PBE run on CsCd(NO2)3 [R3] finished: net spin moment = 0.00 μB/atom
r2SCAN run on TiNi₂Cu [#139] finished: crystal density = 8.07 g/cc, energy relative to competing phases = 9 meV/atom, atomization energy per atom = 4.81 eV per atom, DOS at EF = 0.43 per eV per atom
r2SCANh run on ZnHfTeO₆ [#163] finished: mean atomic volume = 11.3 Å³/atom
r2SCAN run on Li₂O [#225] finished: crystal density = 2.08 g/cc, energy relative to competing phases = -734 meV/atom, atomization energy per atom = 3.98 eV per atom [measured: density = 2 g/cm³ (293 K), cohesive energy = 279 kcal/mol (298 K)]
r2SCAN+U+rVV10 run on CoMnGaO4 [Imma] finished: net spin moment = 0.00 μB/atom
r2SCAN run on Cs₂LiMnO₄ [#36] finished: mean atomic volume = 18.5 Å³/atom
r2SCAN+rVV10 run on CsAuF6 [R-3] finished: shear modulus of elasticity = 7 GPa, tensile modulus = 18 GPa
r2SCAN+rVV10 run on Cd2As3I [C2/c] finished: heat of formation = -0.29 eV per atom
PBE run on SrLuF₅ [#15] finished: net spin moment = 0.00 μB/atom
an optimally tuned hybrid (PBE-based, with a spin-orbit correction) run on RbKO2 [Imm2] finished: computed Eg^dir − Eg (optimally tuned hybrid) = 0.10 eV
mBJ run on AgNiF3 [Cmmm] finished: computed Eg^dir − Eg (mBJ) = 0.08 eV
r2SCANh run on La₂ScGaO₆ [#14] finished: computed bandgap energy = 5.87 eV
r2SCAN run on Ca2Ti5O12 [P-1] finished: crystal density = 3.54 g/cc, atomization energy per atom = 6.60 eV per atom
HSE06 run on Na2ZrGe2O7 [P-1] finished: mean atomic volume = 13.5 Å³/atom
r2SCAN+rVV10 run on CaAl2Si2-type BaMg2As2 [P-3m1] finished: shear modulus of elasticity = 37 GPa, tensile modulus = 90 GPa
r2SCAN run on Rb3Np4O13 [Cmcm] finished: computed bandgap energy = 0.39 eV
PBE run on BaCuBi [#194] finished: heat of formation = -0.57 eV per atom
r2SCAN run on Mn₃Co₃B₂C [#174] finished: mean atomic volume = 9.2 Å³/atom
r2SCAN0 run on NaPF₆ [#206] finished: net spin moment = 0.00 μB/atom
r2SCAN run on Rb2ThBr6 [I4/m] finished: computed bandgap energy = 4.57 eV
r2SCAN run on ThMnSiN [#129] finished: maximum on-site magnetic moment = 3.24 μB, μ0M = 0.00 T, magnitude of the spin polarization at the Fermi level = 0.0 %, energy change from FM to the most stable non-FM ordering = -52 meV per magnetic atom
r2SCAN+U run on R-MnO₂, element: Li finished: mean potential for lithium intercalation = 3.27 V, gravimetric capacity when filled with Li = 148 mAh/g
HSE06 run on RbBeSb [#194] finished: computed minimum vertical gap between the valence and conduction bands = 1.41 eV, crystal density = 4.03 g/cc, energy relative to competing phases = 46 meV/atom
r2SCAN+U+rVV10 run on FeBr₃ [#167] finished: computed minimum vertical gap between the valence and conduction bands = 1.45 eV